First-principles data

nickel monoaluminide [Pm-3m], (5 4 -1) surface plane, off-cut from (110), not reconstructed; RPBE on rescaled PBEsol geometries (remark: not checked against measurements); surface energy σ 1.58 J/m2
amorphous HfO2, reaction Hf-O + H2O → Hf-OH + H-O of one molecule with one Hf-O bond, lowest found in a search over such bonds; rev-vdW-DF2 on r²SCAN+rVV10 geometries (remark: barely checked against measurements; a learned potential made the glass; probably about 0.2 eV too low, to judge by coupled cluster on molecules; the search is unsure in glasses with a metal; the molecule may have easier ways to react; the attacked bond doesn't fully break); E(TS) − E(free molecule) − E(empty glass) -0.88 eV
pseudomorphic Zn overlayer on Mo(100); r²SCAN+rVV10; ε∥ relative to bcc (100) at the same atomic volume (+ tensile, − compressive) 3.0 %
h-BN (monolayer, free-standing), defect: Si_B; HSE06 (remark: such sites, shapes and spins missed their lab check); total magnetic moment (spin only) in charge state +1 0.0 μB; d(Si–N) to the nearest neighbour at q = +1 1.62 Å; net Bader charge of Si in the +1 charge state 3.10 e; total magnetic moment (spin only) in charge state 0 1 μB; d(Si–N) to the nearest neighbour at q = 0 1.70 Å; net Bader charge of Si in the 0 charge state 2.38 e
amorphous Si3N4 with 4.3×10¹⁴ cm⁻² NH2 and 4.3×10¹⁴ cm⁻² NH, reaction [C11H19O2]* + Mo(CO)6 → [C11H19O2]Mo(CO)5* + CO at a full inhibitor layer of 2,2,6,6-tetramethyl-3,5-heptanedione (enol) (bound by Hthd + NH2* → C11H19O2* + NH3; 1.7 per nm²), less one molecule per cell,, 10 Pa gas pressure, 1.16 nm² cell; transition-state theory on r²SCAN+rVV10 (remark: not checked against measurements; its edge-sharing tetrahedra may be unusually reactive; one patch of a glass that a learned potential made; the reference layer relaxed to a lower form; the slab has a lower form; with estimated vibrations); log10 of the prefactor of the reaction from the adsorbed state in s⁻¹ at 250 °C 12.2; log10 k_fwd (k_fwd in s⁻¹, adsorbed reactant) at 250 °C -3.8
Al(Me-amd)Cl2 on IrAl(110) terminated by both Al and Ir, Me-amd: N,N'-dimethylacetamidinate; r²SCAN+rVV10//rev-vdW-DF2 (remark: the same calculation in rev-vdW-DF2 missed its lab check on binding energies); ΔG_ads (harmonic approximation, 200 °C, 10 Pa) -0.67 eV; ΔG_ads (harmonic approximation, 300 °C, 10 Pa) -0.33 eV; ΔG_ads (harmonic approximation, 400 °C, 10 Pa) 0.01 eV
IGZO [R3m], Zr atom occupying a Ga lattice site (Zr_Ga), ordered host, defect charge +1, defect density 1E20/cm³, carrier scattering of phonons omitted, direction-averaged; HSE06 (partly with r²SCAN force constants) + T-matrix and Boltzmann transport (remark: the same calculation in r2SCAN missed its lab check on dopants that give free carriers; the defect's scattering is probably a little low; the real, disordered material conducts heat much less well; probably a little high, from the phonon mesh); relative lowering of the 300 K lattice thermal conductivity 5.0 %; defect contribution to the thermal resistivity at room temperature 2.1 m K/kW
single Ca adatom on freestanding graphene with a six-atom vacancy where one complete ring is removed; HSE06+rVV10 on r²SCAN+rVV10 geometries (remark: the same calculation in r2SCAN+rVV10 missed its lab check); binding energy at the most stable site, relative to the free atom (positive = bound) 6.49 eV; energy relative to an adatom on the pristine sheet at its deepest site -5.59 eV
amorphous SiO2 film surface with an areal OH density of 4.1/nm², reaction O-H* + Mo(PhEt)2 → O-Mo(PhEt)(PhEt·H)* (Mo(PhEt)2 = bis(ethylbenzene)molybdenum), 10 Pa gas pressure, 1.45 nm² cell; transition-state theory on rev-vdW-DF2//r²SCAN+rVV10 (remark: this method missed its lab check on sticking probabilities; a lower path may exist; an approximate top, which may be no true saddle; one patch of a glass that a learned potential made; the slab has a lower form); Arrhenius Ea of the reaction from the adsorbed state at 250 °C 1.00 eV; log10 k_fwd (k_fwd in s⁻¹, adsorbed reactant) at 250 °C 3.1; log10 of the back-reaction rate constant in s⁻¹ at 250 °C 4.5; log10 of the site-normalized forward reaction rate in s⁻¹ at 250 °C, treating the reaction as irreversible -2.3
Ru2Si [Pnma], stoichiometric crystal; r²SCAN + transition-state theory with r²SCAN vibrations (remark: this method missed its lab check on diffusion in compounds; a lower path may exist); local Arrhenius slope at 300 °C, as an activation energy, of the net-transport (not tracer) diffusivity of Si in the b direction 3.58 eV; base-10 logarithm of the net-transport diffusion coefficient of silicon along [010], as distinct from its tracer value, in cm²/s at 100 °C -49.4; base-10 logarithm of the net-transport diffusion coefficient of silicon along [010], as distinct from its tracer value, in cm²/s at 300 °C -32.7; base-10 logarithm of the net-transport diffusion coefficient of silicon along [010], as distinct from its tracer value, in cm²/s at 400 °C -28.0; frequency factor D0 of the silicon net-transport diffusivity (not the tracer value), b-axis direction 0.07 cm²/s; activation volume of the non-tracer, net-transport diffusivity of Si in the [010] direction 0.93 atomic volumes
MnCl2 (10-14), reaction Mn* + 2 Cl* + 2 Hacac(g) → Mn vacancy + Mn(acac)2(g) + 2 HCl(g) at a top Mn atom (originally bonded to 5 Cl), periodic surface cell, 1.58 nm² in area; HSE06-D3(BJ)//r²SCAN+rVV10 (remark: r2SCAN+rVV10 missed its lab check on which materials etch); overall energy of reaction per atom etched 2.92 eV
bixbyite In2O3 [Ia-3], P on In's site, C2-symmetric In site, charge +2, no free-carrier scattering, 1e20 defects/cm³; HSE06 (partly with r²SCAN force constants) + T-matrix and Boltzmann transport (remark: the same calculation in r2SCAN missed its lab check on dopants that give free carriers; the defect's scattering is probably a little low); phonon thermal conductivity at room temperature with defect-induced force-constant changes but no mass difference 7.87 W/m·K
non-crystalline In–Ga–Zn oxide with [In]:[Ga]:[Zn] = 2:1:2, Zn atom (neighbours O at 1.92, 1.94 and 1.96 Å; H at 1.72 Å; nearest metal Zn at 2.87 Å; 1.72 Å from the defect) at an O vacancy holding one H (charge +1; as H on metal; the missing O was bonded to 2 In and 2 Zn; nearest metals Zn at 1.8 Å, Zn at 1.9 Å, In at 2.2 Å, In at 2.6 Å and Ga at 3.4 Å); HSE06 ΔSCF on r²SCAN geometries (remark: not checked against measurements; a learned potential made the glass; without the cell's charged background, about 0.2 eV higher per unit of positive charge); Zn 2p binding energy relative to the average for zinc in the defect-free film 0.40 eV
scission of surface-bound Ru(CH2CHCHCH2)(CO)2 into surface-bound Ru(CH2CHCHCH2)(CO) and CO on Ru(0001); rev-vdW-DF2 (remark: this method puts whole depositions too far uphill); reaction energy with each species adsorbed separately -0.35 eV
clean (110) InP, reaction Sb (adatom) + P (top layer) → Sb (top layer) + P (adatom) (incorporation of an adatom), simulation box cross-sectional area: 1.47 nm2; r²SCAN+rVV10 (remark: its k-points omit Γ, so the gap may be too wide); calculated gap of the thin slab with its surface states (with Sb as an adatom) 0.91 eV
wurtzite GaN with Mg on 16.7% of the cation sites and Zr on 16.7% of the cation sites, stress-free, one quasi-random Ga32Mg8Zr8N48 cell; r2SCAN (remark: the same calculation in r2SCAN+rVV10 missed its lab check); high-frequency dielectric constant perpendicular to the c axis 5.72; ε∞ (E ∥ c) 5.89
diamond cubic elemental silicon, substitutional Au (Au_Si); HSE06; most positive stable charge 1 e; lower limit of the stable charge states -1 e
gas-phase reaction GeCl2(C2H4) → GeCl2 + C2H4; PBE0-D3(BJ) (remark: a ligand is only loosely held); shortest Ge-C distance to the leaving ligand in the reactant 2.720 Å; longest germanium-carbon distance to the departing ligand in the reactant 2.878 Å; sum of Wiberg-Mayer bond orders to the leaving ligand 0.31; q_Bader(leaving ligand) in the reactant 0.09 e; De (frozen fragment geometries) 39 kJ/mol
free pair of neutral rhodium and tungsten atoms, lowest state identified, atoms colliding head-on, vs. initial relative kinetic energy; scalar-relativistic CCSD(T) (remark: not checked against measurements; lacks spin-orbit coupling, which matters here); minimum interatomic separation R_min in a collision at 1 eV 1.678 Å; minimum interatomic separation R_min in a collision at 3 eV 1.637 Å; minimum interatomic separation R_min in a collision at 10 eV 1.531 Å; minimum interatomic separation R_min in a collision at 30 eV 1.374 Å; minimum interatomic separation R_min in a collision at 100 eV 1.158 Å
SiClF3* → SiClF2* + F* on the Si-terminated CoSi2(111) surface; optB88-vdW//rev-vdW-DF2 (remark: not checked against measurements); reaction energy with each species adsorbed separately -0.41 eV
clean W(110) surface, reaction C3H7Si* → C3H7* + Si* at a full inhibitor layer of trichloro(propyl)silane (bound by Si(nPr)Cl3 → SiC3H7* + 3 Cl*; 1.3 per nm²), 1.48 nm² of surface per supercell; transition-state theory on r²SCAN+rVV10 (remark: this method missed its lab check on layers' densities and losses; the products may lie far above their lowest places); log10 of the back-reaction rate constant in s⁻¹ at 250 °C 11.1
zirconium(IV) oxide [Pca21], B atom occupying a Zr lattice site (B_Zr); DD-RSH-CAM; B–O nearest-neighbour bond length for charge -1 1.36 Å; off-center distance of the B dopant, charge state -1 1.30 Å
oxidation of the Ge–Si linkage in the SiGe model compound GeH3–SiH3 with AcOOH in H2O, extra explicit H2O: 3, etchant: 1 mol/L, mechanism: one-step oxidation; ωB97M-V/SMD//B3LYP-D4 (remark: this method missed its lab check; ωB97M-V's barriers for Ge and SiGe are far above those from measured etch rates); gas-phase electronic contribution to ΔG‡ at 25 °C 115.3 kJ/mol; continuum solvation component of the Gibbs free energy barrier at 25 °C -48.9 kJ/mol; zero-point vibrational energy (ZPVE) contribution to the Gibbs energy of activation at 25 °C -0.1 kJ/mol; thermal enthalpy contribution to ΔG‡ at 25 °C 1.0 kJ/mol; ΔG‡ − ΔH‡ at 25 °C (entropic term, −TΔS‡) 46.5 kJ/mol
B3-type AlN with cation-site occupancies of 16.7% Ca and 16.7% Si, relaxed lattice parameters and positions (zero stress), one Al32Ca8Si8N48 SQS, no configurational averaging; HSE06 on r²SCAN+rVV10 geometries (remark: not checked against measurements); VBO vs. wurtzite phase, anion-site alignment -0.15 eV; LUMO level relative to the wurtzite phase's LUMO, aligned at the anions -0.39 eV